Calculated properties

formula & space group & functional & result \\
\hline
Si paired with Ge in GaN & - & VASP (PBE+U) & level above the valence edge 1.006 eV; DLTS peak temperature 611 K; luminescence energy 2.00 eV; radiative electron capture coefficient 1.86 10⁻¹³ cm³/s \\
C15 LaOs2 & Fd-3m & PBE & net magnetic moment 0.00 μB per atom \\
tetragonal YOCl & P4/nmm & r2SCAN+D4 & net magnetic moment 0.00 μB per atom \\
Ba2ZnF6 & Cmce & r2SCAN & formation energy -3.67 eV per atom \\